Pd3AuAs8 (R-3) / DFT-r2SCAN / mean ε2 over 800–2500 nm (interband only, no Drude term) 25